First-principles data

compound  symmetry  system  theory  remark  result
TlTbTe2  R-3m  p-type carriers  HSE06  -  thermopower S with 1e+18 carriers/cm³ at 600 K 380 μV K⁻¹; thermopower S with 1e+19 carriers/cm³ at 600 K 193 μV K⁻¹; thermopower S with 1e+20 carriers/cm³ at 600 K 66 μV K⁻¹
Ca2P2S6  P21/c  p-type carriers  HSE06 with spin–orbit coupling  -  thermopower S with 1e+18 carriers/cm³ at 600 K 761 μV K⁻¹; thermopower S with 1e+19 carriers/cm³ at 600 K 563 μV K⁻¹; thermopower S with 1e+20 carriers/cm³ at 600 K 365 μV K⁻¹; thermopower S with 1e+21 carriers/cm³ at 600 K 169 μV K⁻¹
wurtzite GaN  P63mc  electrons  HSE06 with spin–orbit coupling  -  thermopower S with 1e+18 carriers/cm³ at 600 K -381 μV K⁻¹; thermopower S with 1e+19 carriers/cm³ at 600 K -193 μV K⁻¹; thermopower S with 1e+20 carriers/cm³ at 600 K -61 μV K⁻¹
γ-Sr2GeSe4  -  p-type carriers  HSE06 with spin–orbit coupling  -  thermopower S with 1e+18 carriers/cm³ at 600 K 682 μV K⁻¹; thermopower S with 1e+19 carriers/cm³ at 600 K 484 μV K⁻¹; thermopower S with 1e+20 carriers/cm³ at 600 K 292 μV K⁻¹; thermopower S with 1e+21 carriers/cm³ at 600 K 117 μV K⁻¹
Ca4Ni3C5  C2/m  p-type carriers  r²SCAN with spin–orbit coupling  The undoped crystal's own electrons and holes change the coefficient by 10 μV/K or more up to 10²¹ per cm³ at 300 K, up to 10²¹ at 600 K and up to 10²¹ at 900 K, and the second set's often at heavier doping and lower temperature too. Those values, of which some even have their sign reversed, hang on the overlap, and on giving electrons and holes the same relaxation time. r2SCAN can close a real gap. HSE06 gives these bands no gap  thermopower S with 1e+18 carriers/cm³ at 600 K -12 μV K⁻¹; thermopower S with 1e+19 carriers/cm³ at 600 K -12 μV K⁻¹; thermopower S with 1e+20 carriers/cm³ at 600 K -12 μV K⁻¹; thermopower S with 1e+21 carriers/cm³ at 600 K -14 μV K⁻¹
η-carbide Nb3Cr3C  -  p-type carriers  r²SCAN with spin–orbit coupling  The undoped crystal's own electrons and holes change the coefficient by 10 μV/K or more up to 10²¹ per cm³ at 300 K, up to 10²¹ at 600 K and up to 10²¹ at 900 K, and the second set's often at heavier doping and lower temperature too. Those values, of which some even have their sign reversed, hang on the overlap, and on giving electrons and holes the same relaxation time. r2SCAN can close a real gap. HSE06 gives these bands no gap  thermopower S with 1e+18 carriers/cm³ at 600 K -16 μV K⁻¹; thermopower S with 1e+19 carriers/cm³ at 600 K -16 μV K⁻¹; thermopower S with 1e+20 carriers/cm³ at 600 K -14 μV K⁻¹; thermopower S with 1e+21 carriers/cm³ at 600 K 8 μV K⁻¹
Ba4O3F2  C2/m  p-type carriers  r²SCAN with spin–orbit coupling  The holes are so heavy that they may hop rather than move in bands, which the calculation assumes  thermopower S with 1e+18 carriers/cm³ at 600 K 767 μV K⁻¹; thermopower S with 1e+19 carriers/cm³ at 600 K 569 μV K⁻¹; thermopower S with 1e+20 carriers/cm³ at 600 K 370 μV K⁻¹; thermopower S with 1e+21 carriers/cm³ at 600 K 168 μV K⁻¹
CuAu2InO6  C2/c  conduction-band electrons  HSE06 with spin–orbit coupling  -  thermopower S with 1e+18 carriers/cm³ at 600 K -710 μV K⁻¹; thermopower S with 1e+19 carriers/cm³ at 600 K -512 μV K⁻¹; thermopower S with 1e+20 carriers/cm³ at 600 K -314 μV K⁻¹; thermopower S with 1e+21 carriers/cm³ at 600 K -121 μV K⁻¹
La3BiO7  Cmcm  conduction-band electrons  HSE06 with spin–orbit coupling  -  thermopower S with 1e+18 carriers/cm³ at 600 K -547 μV K⁻¹; thermopower S with 1e+19 carriers/cm³ at 600 K -350 μV K⁻¹; thermopower S with 1e+20 carriers/cm³ at 600 K -167 μV K⁻¹; thermopower S with 1e+21 carriers/cm³ at 600 K -50 μV K⁻¹
BaSrGa4O8  Imm2  conduction-band electrons  HSE06 with spin–orbit coupling  -  thermopower S with 1e+18 carriers/cm³ at 600 K -456 μV K⁻¹; thermopower S with 1e+19 carriers/cm³ at 600 K -262 μV K⁻¹; thermopower S with 1e+20 carriers/cm³ at 600 K -99 μV K⁻¹
Cu6TaNbS8  P-4m2  conduction-band electrons  r²SCAN with spin–orbit coupling  -  thermopower S with 1e+18 carriers/cm³ at 600 K -689 μV K⁻¹; thermopower S with 1e+19 carriers/cm³ at 600 K -491 μV K⁻¹; thermopower S with 1e+20 carriers/cm³ at 600 K -298 μV K⁻¹; thermopower S with 1e+21 carriers/cm³ at 600 K -120 μV K⁻¹
MgHg3Se4  P-43m  p-type carriers  HSE06 with spin–orbit coupling  -  thermopower S with 1e+18 carriers/cm³ at 600 K 604 μV K⁻¹; thermopower S with 1e+19 carriers/cm³ at 600 K 414 μV K⁻¹; thermopower S with 1e+20 carriers/cm³ at 600 K 226 μV K⁻¹; thermopower S with 1e+21 carriers/cm³ at 600 K 94 μV K⁻¹
MgS  R3m  electrons  r²SCAN with spin–orbit coupling  -  thermopower S with 1e+18 carriers/cm³ at 600 K -421 μV K⁻¹; thermopower S with 1e+19 carriers/cm³ at 600 K -229 μV K⁻¹; thermopower S with 1e+20 carriers/cm³ at 600 K -79 μV K⁻¹
Ag2CdGeTe4  I-4  p-type carriers  r²SCAN with spin–orbit coupling  The undoped crystal's own electrons and holes change the coefficient by 10 μV/K or more up to 10¹⁸ per cm³ at 300 K, up to 10¹⁹ at 600 K and up to 10²⁰ at 900 K, and the second set's often at heavier doping and lower temperature too. Those values, of which some even have their sign reversed, hang on the gap, and on giving electrons and holes the same relaxation time. r2SCAN usually makes a gap too narrow. HSE06 gives these bands a gap of 0.61 eV  thermopower S with 1e+18 carriers/cm³ at 600 K -41 μV K⁻¹; thermopower S with 1e+19 carriers/cm³ at 600 K 296 μV K⁻¹; thermopower S with 1e+20 carriers/cm³ at 600 K 176 μV K⁻¹; thermopower S with 1e+21 carriers/cm³ at 600 K 65 μV K⁻¹
InTaO4  C2/m  conduction-band electrons  HSE06 with spin–orbit coupling  -  thermopower S with 1e+18 carriers/cm³ at 600 K -541 μV K⁻¹; thermopower S with 1e+19 carriers/cm³ at 600 K -344 μV K⁻¹; thermopower S with 1e+20 carriers/cm³ at 600 K -163 μV K⁻¹; thermopower S with 1e+21 carriers/cm³ at 600 K -54 μV K⁻¹
Cu2InGaSe4  I-4  conduction-band electrons  HSE06 with spin–orbit coupling  -  thermopower S with 1e+18 carriers/cm³ at 600 K -300 μV K⁻¹; thermopower S with 1e+19 carriers/cm³ at 600 K -130 μV K⁻¹; thermopower S with 1e+20 carriers/cm³ at 600 K -42 μV K⁻¹